First-principles data

formula & symmetry & system & method & remark & result \\
\hline
Ca2Sb2O7 & Imma & Co on Sb's site, site 4d at 0.25 0.25 0.75, in the growth that favours it most & r2SCAN with HSE06 band edges & further charges may be stable & formation energy at the VBM for charge state +3 1.30 eV; formation energy at the VBM for charge state +2 1.33 eV; formation energy at the VBM for charge state +1 1.14 eV; formation energy at the VBM for charge state 0 2.00 eV; formation energy at the VBM for charge state -1 3.27 eV; formation energy at the VBM for charge state -2 5.72 eV \\
R-3m Ba3P2O8(0001) on P3121 GeO2(10-10) & - & - & r2SCAN+rVV10 with HSE06 band edges & - & band offset VBM(Ba$_3$P$_2$O$_8$) − VBM(GeO$_2$) 1.61 eV; band offset CBM(Ba$_3$P$_2$O$_8$) − CBM(GeO$_2$) 3.24 eV \\
Mg4MoPt15 & P4/mmm & - & DFT-r2SCAN & - & main component V$_{zz}$ of the EFG tensor at Mo 0.83 ×10²¹ V/m²; magnitude of the Mo quadrupole coupling constant 0.441 MHz; highest pure quadrupole resonance frequency of molybdenum 0.132 MHz \\
NiIr$_2$ & P$\bar{3}$m1 & - & DFT-r2SCAN & - & main component V$_{zz}$ of the EFG tensor at Ni 0.47 ×10²¹ V/m²; magnitude of the Ni quadrupole coupling constant 1.86 MHz; highest pure quadrupole resonance frequency of nickel 0.928 MHz; main component V$_{zz}$ of the EFG tensor at Ir 2.26 ×10²¹ V/m²; Ir-site field-gradient asymmetry parameter 0.00 \\
In$_{0.125}$Al$_{0.6875}$Ga$_{0.1875}$N/Al$_x$Ga$_{1-x}$N (x = 0.8125) heterojunction, pseudomorphic on GaN(0001) & - & - & HSE06 with spin–orbit coupling & the electron barrier from the first layer into the second missed its lab check & computed energy gap of In$_{0.125}$Al$_{0.6875}$Ga$_{0.1875}$N 3.979 eV \\
Sc$_5$AuGa$_4$ & P4/mmm & - & DFT-r2SCAN & - & main component V$_{zz}$ of the EFG tensor at Au -0.71 ×10²¹ V/m²; Au-site field-gradient asymmetry parameter 0.00; magnitude of the Au quadrupole coupling constant 9.43 MHz; highest pure quadrupole resonance frequency of gold 4.71 MHz \\
SrTbAuTe3 & Cmcm & - & r2SCAN+rVV10 & - & main component V$_{zz}$ of the EFG tensor at Au 6.22 ×10²¹ V/m²; Au-site field-gradient asymmetry parameter 0.66; magnitude of the Au quadrupole coupling constant 82.3 MHz; highest pure quadrupole resonance frequency of gold 44.0 MHz \\
BaSb$_2$F$_{12}$ & P$\bar{1}$ & La-for-Ba substitution, in the growth limit that most favours this defect & r2SCAN+rVV10 with HSE06 band edges & - & defect formation energy E^f for a mid-gap Fermi level -0.47 eV \\